Simulation summary

Calculations on an ordered monolayer of C6H6O (R-OH → RO* + H*, R = phenyl, H* on a surface anion) on clean TiO2 anatase (101) (3.45 molecules per nm², 2 per cell) with rev-vdW-DF2 (remark: this kind of calculation missed its lab check; such tilts were far too large) yield a mean tilt angle θ of the tails relative to the surface normal of 37.5 °.
Calculations on an ordered monolayer of the thiol C6H6S (R-SH → RS* + H*, R = phenyl, H* on a surface anion) on bare tetragonal SrTiO3(001), TiO2-ended (2.2 molecules per nm², 2 per cell) with rev-vdW-DF2 (remark: this kind of calculation missed its lab check; such tilts were far too large) yield a mean tilt angle θ of the tails relative to the surface normal of 80 °.
With rev-vdW-DF2, we obtain for an ordered monolayer of the thiol C6HF5S (R-SH → RS* + H*, R = pentafluorophenyl, H* on a surface anion) on bare monoclinic HfO2(001) (3.79 molecules per nm², 2 per cell) (remark: this kind of calculation missed its lab check; such tilts were far too large) a mean tilt angle θ of the tails relative to the surface normal of 34 °.
With rev-vdW-DF2, we obtain for an ordered monolayer of the phosphonic acid C18H39O3P (R-PO(OH)2 → RPO3H* + H*, R = octadecyl, H* on a surface anion) on adsorbate-free hexagonal-phase La2O3(0001) (2.99 molecules per nm², 2 per cell) (remark: this kind of calculation missed its lab check; such tilts were far too large; protons moved, so the layer isn't quite the equation's product; includes a rearrangement of the surface) a mean tilt angle θ of the tails relative to the surface normal of 58.5 °.
With rev-vdW-DF2, we obtain for an ordered monolayer of the amine C4H11N (R-NH2 → RNH2*, R = butyl) on adsorbate-free Cu2O(111) (4.84 molecules per nm², 3 per cell) (remark: this kind of calculation missed its lab check; such tilts were far too large; a non-stoichiometric surface may be more stable; not every molecule is bonded to the surface; includes a rearrangement of the surface) a mean tilt angle θ of the tails relative to the surface normal of 27.3 °.
Calculations on an ordered monolayer of the sulfonic acid C8H18O3S (R-SO3H → RSO3* + H*, R = octyl, H* on a surface anion) on adsorbate-free MgO(100) (3.25 molecules per nm², 2 per cell) with rev-vdW-DF2 (remark: this kind of calculation missed its lab check; such tilts were far too large) yield a mean tilt angle θ of the tails relative to the surface normal of 52 °.
With rev-vdW-DF2, we obtain for an ordered monolayer of the phosphonic acid C12H11O3P (R-PO(OH)2 → RPO3H* + H*, R = biphenyl-4-yl, H* on a surface anion) on clean rutile SnO2 (110) surface (3.11 molecules per nm², 2 per cell) (remark: this kind of calculation missed its lab check; sensitive to the slab's thickness; such tilts were far too large; a proton has passed between the heads, so the equation gives their average form) a mean tilt angle θ of the tails relative to the surface normal of 43 °.
With rev-vdW-DF2, we obtain for an ordered monolayer of the phosphonic acid C8H19O3P (R-PO(OH)2 → RPO3H* + ½ H2, R = octyl) on bare Ru(10-10) surface (3.49 molecules per nm², 2 per cell) (remark: this kind of calculation missed its lab check; such tilts were far too large) a mean tilt angle θ of the tails relative to the surface normal of 54 °.